crystal	space group	system	functional	lowest zone-centre optic mode frequency (negative when imaginary) [1/cm]
Ge2 Ir1 Pt1	Pmc21	-	SevenNet-l3i5 (machine-learned potential)	39.79
Ta6O	C2/m	-	MACE-MPA-0 (machine-learned potential)	88.64
LiCu3	Pm-3m	-	DFT (LDA)	182.7
Br4 Cd1 V1	C2/m	-	r2SCAN+D3(BJ)	62.86
Hf1 Pt1 S8 Sn2	C2/m	+3% biaxial strain in the (100) plane, other dimensions held	DFT-PBEsol	-56.35
CdNb2O6	C2/m	-	DFT-HSE06	85.00
VFeF6	R-3	+2% biaxial strain in the (0001) plane	DFT-r2SCAN	101.8
Hf1 Mg1 Ni1 Zn1	F-43m	-	DFT-HSE06	107.0